compound, system, functional, remark, dissociation energy at 0 K [eV]
gas-phase dissociation Si(OMe)3(OtBu) → Si(OMe)3 + OtBu, -, r2SCAN-D4//ωB97X-D3(BJ), not checked against measurements, 5.07
gas-phase dissociation InMe2Ph → InMe2 + Ph, -, ωB97M-V//ωB97X-D3(BJ), not checked against measurements, 3.22
the gas-phase dissociation Zr(NCO)(OMe)3 → Zr(NCO)(OMe)2 + OCH3, -, B2GP-PLYP-D3(BJ)//ωB97X-D3(BJ), not checked against measurements, 5.00
gas-phase dissociation CH2SiMe3 → SiMe3 + CH2, parent molecule: trimethylsilylmethyl radical, B2GP-PLYP-D3(BJ)//ωB97X-D3(BJ), not checked against measurements, 4.30
the gas-phase dissociation LaCl2 → LaCl + Cl, -, CCSD(T)//ωB97X-D3(BJ), not checked against measurements; a ground state's spin is unsure, 5.12
gas-phase dissociation SnF4(NCMe) → SnF4 + MeCN, NCMe: acetonitrile, PBE0-D3(BJ)//ωB97X-D3(BJ), not checked against measurements, 0.76
gas-phase dissociation TeHEt → TeH + C2H5, -, r2SCAN-D4//ωB97X-D3(BJ), not checked against measurements, 1.93
gas-phase dissociation Mo(NCMe) → Mo + MeCN, NCMe: acetonitrile, ωB97M-V//ωB97X-D3(BJ), not checked against measurements, 0.58
reaction Cl2O(g) → ClO(g) + Cl(g), -, r2SCAN-D4//ωB97X-D3(BJ), not checked against measurements, 1.33
"gas-phase dissociation 1,3-C4F6 → CF2CFCCF2 + F", "parent molecule: hexafluoro-1,3-butadiene", ωB97M-V//ωB97X-D3(BJ), not checked against measurements, 4.62
removal of CH2 from gaseous CH2NH2 to leave NH2, parent molecule: aminomethyl radical, PBE0-D3(BJ)//ωB97X-D3(BJ), not checked against measurements, 4.37
reaction HfOCl(g) → HfO(g) + Cl(g), -, PBE0-D3(BJ)//ωB97X-D3(BJ), not checked against measurements, 4.42